Computed values

compound, symmetry, case, method, result
Ru2Ni2La2PbSrO12, R3, "temperature: 300, mass of: Pb, mass: 87.6", "Boltzmann equation in the hybrid HSE06, with Pb's mass set to 87.6", "mean width of the phonons, as a share of their frequency, at 300 K by the Boltzmann equation in HSE06, with one element's mass changed 5.85 %; share of the lattice thermal conductivity that is tunnelling between modes at 300 K by the Boltzmann equation in HSE06, with one element's mass changed 50.59 %; share of the heat-carrying phonons' scattering that is by four-phonon collisions at 300 K by the Boltzmann equation in HSE06, with one element's mass changed 28.5 %; free path beyond which half of the heat is carried at 300 K by the Boltzmann equation in HSE06, with one element's mass changed 1.3 nm"
CaCuPt2O6, Cmmm, "temperature: 300, mass of: Ca, mass: 209.0", "Boltzmann equation in the hybrid HSE06, with Ca's mass set to 209", "mean width of the phonons, as a share of their frequency, at 300 K by the Boltzmann equation in HSE06, with one element's mass changed 0.57 %; share of the lattice thermal conductivity that is tunnelling between modes at 300 K by the Boltzmann equation in HSE06, with one element's mass changed 0.49 %; share of the heat-carrying phonons' scattering that is by four-phonon collisions at 300 K by the Boltzmann equation in HSE06, with one element's mass changed 5.5 %; free path beyond which half of the heat is carried at 300 K by the Boltzmann equation in HSE06, with one element's mass changed 130.1 nm"
VPtO4, C2/m, "temperature: 300, mass of: Pt, mass: 48.0", "Boltzmann equation in the hybrid HSE06, with Pt's mass set to 48", "mean width of the phonons, as a share of their frequency, at 300 K by the Boltzmann equation in HSE06, with one element's mass changed 1.13 %; share of the lattice thermal conductivity that is tunnelling between modes at 300 K by the Boltzmann equation in HSE06, with one element's mass changed 1.17 %; share of the heat-carrying phonons' scattering that is by four-phonon collisions at 300 K by the Boltzmann equation in HSE06, with one element's mass changed 3.9 %; free path beyond which half of the heat is carried at 300 K by the Boltzmann equation in HSE06, with one element's mass changed 124.3 nm"
BaPbF6, R-3, "temperature: 300, mass of: Pb, mass: 118.7", "Boltzmann equation in the hybrid HSE06, with Pb's mass set to 118.7", "mean width of the phonons, as a share of their frequency, at 300 K by the Boltzmann equation in HSE06, with one element's mass changed 9.99 %"
CuAu2O4, I41/a, "temperature: 300, mass of: Au, mass: 63.5", "Boltzmann equation in the hybrid HSE06, with Au's mass set to 63.5", "mean width of the phonons, as a share of their frequency, at 300 K by the Boltzmann equation in HSE06, with one element's mass changed 0.94 %; share of the lattice thermal conductivity that is tunnelling between modes at 300 K by the Boltzmann equation in HSE06, with one element's mass changed 0.62 %; share of the heat-carrying phonons' scattering that is by four-phonon collisions at 300 K by the Boltzmann equation in HSE06, with one element's mass changed 7.8 %; free path beyond which half of the heat is carried at 300 K by the Boltzmann equation in HSE06, with one element's mass changed 73.4 nm"